the aqueous cleavage of the Si-N bond of SiF3-NHSiH3 (a cluster model of silicon nitride) by water (helped by H3PO4), 3 further explicit waters, etchant at 1 mol/L, associative path by DLPNO-CCSD(T)/CBS//B3LYP-D4 plus ωB97M-V/SMD solvation (remark: this method missed its lab check) → ΔG for forming the first intermediate, an adduct, from the separate reactants at 25 °C 10.7 kJ mol⁻¹
cleavage of the Si–O bond by aqueous HF2⁻ in the SiF3-OSiH3 cluster model of SiO2, 1 explicit waters beyond the reactants, c(etchant) = 1 mol/L, associative by PBE0-D3(BJ)/SMD//B3LYP-D4 (remark: this method missed its lab check; with so few waters the separated reactants lie too high, so the etchant seems too reactive) → ΔG for forming the first intermediate, an adduct, from the separate reactants at 25 °C -17.4 kJ mol⁻¹, ΔG(separated reactants → transition state 2) for forming the Si–O bond at 25 °C 8.8 kJ mol⁻¹, Gibbs free energy of the second intermediate (adduct) relative to the separated reactants at 25 °C 0.5 kJ mol⁻¹, ΔG of TS3 vs. separated reactants (Si-O bond breaking, 2 H transfers, 25 °C) 15.2 kJ mol⁻¹, ΔG of the product complex vs. separated reactants (25 °C) -21.4 kJ mol⁻¹
aqueous etch step in which acetic acid breaks the Ga-As bond of the GaAs model cluster Ga(OH)2(H2O)-AsH2, 3 additional explicit water molecules, 1 M etchant, pathway in which the metal first binds the incoming group by LC-ωPBE-D3(BJ)/SMD//B3LYP-D4 (remark: this method missed its lab check; includes the metal's uptake of water; the metal may hold too few waters) → ΔG for forming the first intermediate, with the bond unbroken and a new non-water ligand on the metal, from the separate reactants at 25 °C -15.7 kJ mol⁻¹, ΔG‡(TS2, H transfer) measured from the separated reactants at 25 °C 44.9 kJ mol⁻¹
HF2⁻ + NH4⁺ cleavage of the B-O bond, borosilicate glass cluster model B(OH)2-OSi(OH)3, in water, 3 more waters included explicitly, 1 mol dm⁻³ etchant with its components already associated, proceeds associatively by LC-ωPBE-D3(BJ)/SMD//B3LYP-D4 (remark: this method missed its lab check) → ΔG for forming the first intermediate, an adduct, from the separate reactants at 25 °C 11.5 kJ mol⁻¹
the aqueous cleavage of the Si-Si bond of SiF3-SiH2CH3 (a cluster model of carbon-doped silicon) by F⁻, 3 further explicit waters, etchant at 1 mol/L, associative path by LC-ωPBE-D3(BJ)/SMD//B3LYP-D4 (remark: this method missed its lab check) → ΔG for forming the first intermediate, an adduct, from the separate reactants at 25 °C -10.7 kJ mol⁻¹, ΔG(separated reactants → transition state 2) for forming the Si–O bond at 25 °C 17.0 kJ mol⁻¹, Gibbs free energy of the second intermediate (adduct) relative to the separated reactants at 25 °C 11.4 kJ mol⁻¹, Gibbs energy of the third transition state relative to the separated reactants (Si-Si breaks and H transfer, 25 °C) 99.1 kJ/mol, ΔG of the product complex vs. separated reactants (25 °C) -117.2 kJ mol⁻¹
the aqueous cleavage of the Ga-O bond of Ga(OH)2(H2O)-OGa(OH)2(H2O) (a cluster model of Ga2O3) by H2O2 (keeping its O-O bond), 3 further explicit waters, etchant at 1 mol/L, a path on which the metal first binds the new group by LC-ωPBE-D3(BJ)/SMD//B3LYP-D4 (remark: this method missed its lab check; includes the metal's uptake of water; the metal may hold too few waters; forms with a further bridge, which can be much lower, were left out) → ΔG for forming the first intermediate, with the bond unbroken and a new non-water ligand on the metal, from the separate reactants at 25 °C 12.2 kJ mol⁻¹
H2O2/NH3(aq) oxidation of SiF3-H (Si-H bond), stepwise oxidation by 1 molar preassociated etchant with 3 added explicit waters by PBE0-D3(BJ)/SMD//B3LYP-D4 (remark: this method missed its lab check) → ΔG for forming the first intermediate, an adduct, from the separate reactants at 25 °C -15.5 kJ mol⁻¹, ΔG(separated reactants → transition state 2) for forming the Si–O bond at 25 °C 1.0 kJ mol⁻¹, Gibbs free energy of the second intermediate (adduct) relative to the separated reactants at 25 °C -3.0 kJ mol⁻¹, Gibbs energy of the third transition state relative to the separated reactants (H-O forms, Si-H breaks, O-O breaks and H transfer, 25 °C) 42.3 kJ/mol, ΔG of the product complex vs. separated reactants (25 °C) -476.8 kJ mol⁻¹